{"formula": "AgCrTi2", "sg": "#123", "case": "(110) slab, 8.5 Å film", "xc": "LDA", "average DOS within approximately ±0.2 eV of the Fermi level [states/eV per atom]": 1.055}
{"formula": "O3PbSn", "sg": "#148", "xc": "rVV10", "remark": "doubtful: it relaxed to a cell whose proportions differ from the given one's by over 8%", "G_Hill [GPa]": 28.20, "aggregate Young's modulus Y (VRH) [GPa]": 72.83, "c11 [GPa]": 160.7, "c12 [GPa]": 75.84, "c13 [GPa]": 43.10, "c33 [GPa]": 40.28}